Calculated properties

Y2Sc2O [P4/mmm], neutral Sc vacancy (12-fold site), 30-atom cell / TM / DOS within ~0.4 eV of EF: 1.171 states/eV per atom